Simulation summary

| Compound | Space group | System | Theory | Remark | Q with thermal equilibrium vacancies (relative to bulk Ti) [eV] |
|---|---|---|---|---|---|
| C1 N1 Ti2 | I4$_1$/amd | lithium diffusion by exchange with a vacancy, ordered alloy, substitutional on the Ti site, paired with a Ti vacancy | RPBE on r2SCAN geometries | the same calculation in r2SCAN missed its lab check; diffusion in real samples may be far faster | 8.80 |